First-principles data

crystal	space group	method	remark	enthalpy of mixing ΔH_mix from the P-62m end members Hf3Zr3GaBi2 and Ta3Zr3GaBi2 [meV per atom]
orthorhombic Hf2TaZr3GaBi2	Amm2	DFT (PBEsol)	doubtful: the reference from which the result counts may be unsound	-4.151